Simulation summary

## Ta(CH3O)(NH2)* dissociation into Ta(CH3O)* + NH2* on the nitrogen-terminated (10-11) surface of ε-TaN
rev-vdW-DF2 results
transition-state Ta–N bond length for the bond being broken: 3.16 Å
absolute value of the transition-state imaginary frequency, frozen slab: 124 1/cm
net Bader charge on the adsorbate in the activated complex: 0.36 e
zero-point energy correction to the forward activation energy: -0.03 eV